crystal & system & theory & remark & relaxation energy (charge +5, from the geometry of charge +4) [eV] & Huang Rhys factor (charge +5, from the geometry of charge +4) & effective phonon energy (charge +5, along the +5/+4 configuration coordinate) [meV] & relaxation energy (charge +4, from the geometry of charge +5) [eV] & Huang Rhys factor (charge +4, from the geometry of charge +5) & effective phonon energy (charge +4, along the +5/+4 configuration coordinate) [meV] \\
\hline
wurtzite aluminium nitride & carbon dopant on a nitrogen site, overall spin moment 0 μB when the defect charge is +5, 1 μB when it is +4, metastable arrangement when it is +4 & r2SCAN & it has rearranged away from the named sites; an unsure charge correction; one charge would lose its carrier to a band; such values missed their lab check & 0.88 & 21 & 35 & 1.03 & 21 & 43 \\